Computed values

tetragonal (P42/nmc) HfO2 with Y on 12.5% of the cation sites, Ge on 6.25% of the cation sites and compensating vacancies on 3.12% of the O sites, stress-free, one quasi-random Hf26Y4Ge2O62 cell | r2SCAN (remark: not checked against measurements; the tetragonal cell is distorted, and is tetragonal only on average) | shortest edge of the pseudocubic cell 5.093 Å | middle edge of the pseudocubic cell 5.125 Å | longest edge of the pseudocubic cell 5.137 Å
monoclinic (P21/c) Hf0.5Zr0.5O2 with Y on 3.12% of the cation sites and Ta on 3.12% of the cation sites, stress-free, one quasi-random Hf15Zr15YTaO64 cell | r2SCAN+rVV10 (remark: not checked against measurements) | shortest edge of the pseudocubic cell 5.113 Å | middle edge of the pseudocubic cell 5.212 Å | longest edge of the pseudocubic cell 5.273 Å
Ti-doped tetragonal HfO₂ (P42/nmc) with 12.5% of the cation sites substituted, clamped to the polar phase's (001) plane at +2% biaxial strain, in its own lowest orientation, one quasi-random Hf28Ti4O64 cell | r2SCAN+rVV10 (remark: not checked against measurements; the tetragonal cell is distorted, and is tetragonal only on average) | shortest edge of the pseudocubic cell 4.994 Å | middle edge of the pseudocubic cell 5.077 Å | longest edge of the pseudocubic cell 5.316 Å
tetragonal polymorph of Hf₀.₅Zr₀.₅O₂ (P42/nmc), clamped to the polar phase's (001) plane at 0% biaxial strain, in its own lowest orientation, one quasi-random Hf16Zr16O64 cell | LDA (remark: not checked against measurements) | shortest edge of the pseudocubic cell 4.997 Å | middle edge of the pseudocubic cell 5.011 Å | longest edge of the pseudocubic cell 5.198 Å
Lu-doped Pbcn HfO₂ (6.25 cat.% Lu) with compensating O vacancies on 1.56% of O sites, stress-free, one quasi-random Hf30Lu2O63 cell | r2SCAN (remark: not checked against measurements) | shortest edge of the pseudocubic cell 4.933 Å | middle edge of the pseudocubic cell 5.232 Å | longest edge of the pseudocubic cell 5.717 Å
Bi-substituted Pbca ZrO₂ (antipolar orthorhombic), Bi/(all cations) = 6.25%, compensating O vacancy site fraction = 1.56%, stress-free, one quasi-random Zr30Bi2O63 cell | r2SCAN (remark: not checked against measurements) | shortest edge of the pseudocubic cell 5.060 Å | middle edge of the pseudocubic cell 5.134 Å | longest edge of the pseudocubic cell 5.297 Å
HfO₂:Ti (Pca2₁, Ti on 6.25% of cation sites), clamped to the polar phase's (111) plane at +1% biaxial strain, in its own lowest orientation, one quasi-random Hf30Ti2O64 cell | LDA (remark: not checked against measurements) | shortest edge of the pseudocubic cell 4.975 Å | middle edge of the pseudocubic cell 4.995 Å | longest edge of the pseudocubic cell 5.197 Å
HfO₂ with the monoclinic P21/c structure, Yb acceptors on 18.8% of the cation sublattice, O-site vacancies (4.69%) providing charge compensation, stress-free, one quasi-random Hf26Yb6O61 cell | r2SCAN (remark: not checked against measurements) | shortest edge of the pseudocubic cell 5.177 Å | middle edge of the pseudocubic cell 5.197 Å | longest edge of the pseudocubic cell 5.326 Å
Gd-substituted Pbca ZrO₂ (antipolar orthorhombic), Gd/(all cations) = 6.25%, compensating O vacancy site fraction = 1.56%, clamped to the polar phase's (001) plane at 0% biaxial strain, in its own lowest orientation, one quasi-random Zr30Gd2O63 cell | r2SCAN+rVV10 (remark: not checked against measurements) | shortest edge of the pseudocubic cell 5.062 Å | middle edge of the pseudocubic cell 5.088 Å | longest edge of the pseudocubic cell 5.277 Å
Pbcn Hf₀.₅Zr₀.₅O₂ with Sn on 6.25% of cation sites and uncompensated O vacancies on 3.12% of O sites, stress-free, one quasi-random Hf15Zr15Sn2O62 cell | r2SCAN+rVV10 (remark: not checked against measurements) | shortest edge of the pseudocubic cell 4.977 Å | middle edge of the pseudocubic cell 5.173 Å | longest edge of the pseudocubic cell 5.614 Å
tetragonal (P42/nmc) ZrO2 with Ba on 6.25% of the cation sites and compensating vacancies on 3.12% of the O sites, stress-free, one quasi-random Zr30Ba2O62 cell | r2SCAN+rVV10 (remark: not checked against measurements; the tetragonal cell is distorted, and is tetragonal only on average) | shortest edge of the pseudocubic cell 5.124 Å | middle edge of the pseudocubic cell 5.142 Å | longest edge of the pseudocubic cell 5.222 Å
t-HfO₂:Lu (P42/nmc) with 12.5% Lu on the cation sublattice and 3.12% charge-compensating V_O on the O sublattice, stress-free, one quasi-random Hf28Lu4O62 cell | PBEsol (remark: not checked against measurements) | shortest edge of the pseudocubic cell 5.076 Å | middle edge of the pseudocubic cell 5.080 Å | longest edge of the pseudocubic cell 5.121 Å
tetragonal (P42/nmc) ZrO2 with La on 12.5% of the cation sites and compensating vacancies on 3.12% of the O sites, with the dopants filling adjacent cation planes in turn, normal to the polar phase's b axis, stress-free, Zr28La4O62 cell | LDA (remark: not checked against measurements; the tetragonal cell is distorted, and is tetragonal only on average) | shortest edge of the pseudocubic cell 5.108 Å | middle edge of the pseudocubic cell 5.126 Å | longest edge of the pseudocubic cell 5.141 Å
monoclinic (P21/c) Hf0.5Zr0.5O2 with La on 12.5% of the cation sites and W on 6.25% of the cation sites, stress-free, one quasi-random Hf13Zr13La4W2O64 cell | r2SCAN+rVV10 (remark: not checked against measurements; the monoclinic phase is strongly distorted) | shortest edge of the pseudocubic cell 5.142 Å | middle edge of the pseudocubic cell 5.211 Å | longest edge of the pseudocubic cell 5.466 Å
Gd-substituted Pbca Hf₀.₅Zr₀.₅O₂ (antipolar orthorhombic), Gd/(all cations) = 6.25%, compensating O vacancy site fraction = 1.56%, clamped to the polar phase's (001) plane at 0% biaxial strain, in its own lowest orientation, one quasi-random Hf15Zr15Gd2O63 cell | PBEsol (remark: not checked against measurements) | shortest edge of the pseudocubic cell 5.053 Å | middle edge of the pseudocubic cell 5.078 Å | longest edge of the pseudocubic cell 5.259 Å
monoclinic ZrO₂ of space group P21/c doped with Y at a 12.5% cation-site fraction and F at a 6.25% anion-site fraction, stress-free, one quasi-random Zr28Y4O60F4 cell | PBEsol (remark: not checked against measurements) | shortest edge of the pseudocubic cell 5.190 Å | middle edge of the pseudocubic cell 5.223 Å | longest edge of the pseudocubic cell 5.344 Å
Pca2₁ ZrO₂ with 3.12% Ba on cation sites, compensated by vacancies on 1.56% of O sites, clamped to the polar phase's (001) plane at -1% biaxial strain, in its own lowest orientation, one quasi-random Zr31BaO63 cell | r2SCAN+rVV10 (remark: not checked against measurements) | shortest edge of the pseudocubic cell 5.012 Å | middle edge of the pseudocubic cell 5.143 Å | longest edge of the pseudocubic cell 5.238 Å
Hf₀.₅Zr₀.₅O₂ + 37.5 at.% Sn (cation basis), orthorhombic Pbca, antipolar, stress-free, one quasi-random Sn12Hf10Zr10O64 cell | r2SCAN+rVV10 (remark: not checked against measurements) | shortest edge of the pseudocubic cell 5.004 Å | middle edge of the pseudocubic cell 5.062 Å | longest edge of the pseudocubic cell 5.215 Å
Pca2₁ Hf₀.₅Zr₀.₅O₂ with 6.25% La on cation sites, compensated by vacancies on 1.56% of O sites, clamped to the polar phase's (111) plane at +2% biaxial strain, in its own lowest orientation, one quasi-random Hf15Zr15La2O63 cell | LDA (remark: not checked against measurements) | shortest edge of the pseudocubic cell 5.065 Å | middle edge of the pseudocubic cell 5.091 Å | longest edge of the pseudocubic cell 5.263 Å
monoclinic P21/c ZrO₂ doped with 6.25% Ge on the cation sites, clamped to the polar phase's (001) plane at +1% biaxial strain, in its own lowest orientation, one quasi-random Zr30Ge2O64 cell | r2SCAN+rVV10 (remark: not checked against measurements) | shortest edge of the pseudocubic cell 5.093 Å | middle edge of the pseudocubic cell 5.152 Å | longest edge of the pseudocubic cell 5.349 Å
HfO₂ with the monoclinic P21/c structure, Nd acceptors on 6.25% of the cation sublattice, O-site vacancies (1.56%) providing charge compensation, clamped to the polar phase's (001) plane at -2% biaxial strain, in its own lowest orientation, one quasi-random Hf30Nd2O63 cell | r2SCAN (remark: not checked against measurements) | shortest edge of the pseudocubic cell 4.953 Å | middle edge of the pseudocubic cell 5.169 Å | longest edge of the pseudocubic cell 5.377 Å
antipolar orthorhombic (Pbca) HfO2 with uncompensated vacancies on 1.56% of the O sites, stress-free, Hf32O63 cell | LDA (remark: not checked against measurements) | shortest edge of the pseudocubic cell 4.947 Å | middle edge of the pseudocubic cell 4.992 Å | longest edge of the pseudocubic cell 5.176 Å
tetragonal ZrO₂ in P42/nmc with La at 3.12% and Gd at 3.12% of the cation sites and O vacancies at 1.56% of the O sites for charge neutrality, stress-free, one quasi-random Zr30LaGdO63 cell | LDA (remark: not checked against measurements) | shortest edge of the pseudocubic cell 5.058 Å | middle edge of the pseudocubic cell 5.063 Å | longest edge of the pseudocubic cell 5.122 Å
monoclinic (P21/c) ZrO2 with La on 6.25% of the cation sites and Mo on 3.12% of the cation sites, stress-free, one quasi-random Zr29La2MoO64 cell | PBEsol (remark: not checked against measurements) | shortest edge of the pseudocubic cell 5.162 Å | middle edge of the pseudocubic cell 5.240 Å | longest edge of the pseudocubic cell 5.323 Å
tetragonal (P42/nmc) Hf0.5Zr0.5O2 with Ti on 6.25% of the cation sites, clamped to the polar phase's (111) plane at +2% biaxial strain, in its own lowest orientation, one quasi-random Hf15Zr15Ti2O64 cell | r2SCAN (remark: not checked against measurements; the tetragonal cell is distorted, and is tetragonal only on average) | shortest edge of the pseudocubic cell 5.060 Å | middle edge of the pseudocubic cell 5.114 Å | longest edge of the pseudocubic cell 5.265 Å
t-Hf₀.₅Zr₀.₅O₂:Ga (P42/nmc) with 12.5% Ga on the cation sublattice and 3.12% charge-compensating V_O on the O sublattice, clamped to the polar phase's (111) plane at +2% biaxial strain, in its own lowest orientation, one quasi-random Hf14Zr14Ga4O62 cell | r2SCAN+rVV10 (remark: not checked against measurements; the tetragonal cell is distorted, and is tetragonal only on average) | shortest edge of the pseudocubic cell 5.083 Å | middle edge of the pseudocubic cell 5.089 Å | longest edge of the pseudocubic cell 5.223 Å
tetragonal Hf₀.₅Zr₀.₅O₂ in P42/nmc with Y at 12.5% and Ce at 6.25% of the cation sites and O vacancies at 3.12% of the O sites for charge neutrality, stress-free, one quasi-random Hf13Zr13Y4Ce2O62 cell | HSE06 (remark: not checked against measurements; the tetragonal cell is distorted, and is tetragonal only on average; nearer to cubic than to tetragonal) | shortest edge of the pseudocubic cell 5.137 Å | middle edge of the pseudocubic cell 5.149 Å | longest edge of the pseudocubic cell 5.152 Å
tetragonal (P42/nmc) Hf0.5Zr0.5O2 with Cr on 6.25% of the cation sites and compensating vacancies on 1.56% of the O sites, stress-free, one quasi-random Hf15Zr15Cr2O63 cell | PBEsol (remark: not checked against measurements; the tetragonal cell is distorted, and is tetragonal only on average) | shortest edge of the pseudocubic cell 5.057 Å | middle edge of the pseudocubic cell 5.078 Å | longest edge of the pseudocubic cell 5.178 Å
monoclinic (P21/c) ZrO2 with Sc on 6.25% of the cation sites, compensating vacancies on 1.56% of the O sites and uncompensated vacancies on 3.12% of the O sites, stress-free, one quasi-random Zr30Sc2O61 cell | HSE06 (remark: not checked against measurements) | shortest edge of the pseudocubic cell 5.151 Å | middle edge of the pseudocubic cell 5.180 Å | longest edge of the pseudocubic cell 5.312 Å
monoclinic (P21/c) ZrO2 with La on 12.5% of the cation sites and Ta on 12.5% of the cation sites, stress-free, one quasi-random Zr24La4Ta4O64 cell | r2SCAN (remark: not checked against measurements) | shortest edge of the pseudocubic cell 5.199 Å | middle edge of the pseudocubic cell 5.295 Å | longest edge of the pseudocubic cell 5.355 Å
monoclinic (P21/c) HfO2 with Sb on 18.8% of the cation sites and compensating vacancies on 4.69% of the O sites, stress-free, one quasi-random Hf26Sb6O61 cell | LDA (remark: not checked against measurements) | shortest edge of the pseudocubic cell 5.117 Å | middle edge of the pseudocubic cell 5.133 Å | longest edge of the pseudocubic cell 5.324 Å
Si-doped monoclinic HfO₂ (space group P21/c), 12.5% of cation sites, with the dopants filling adjacent cation planes one after another normal to the b axis of the polar phase, stress-free, Hf28Si4O64 cell | HSE06 (remark: not checked against measurements; the monoclinic phase is strongly distorted) | shortest edge of the pseudocubic cell 5.018 Å | middle edge of the pseudocubic cell 5.081 Å | longest edge of the pseudocubic cell 5.347 Å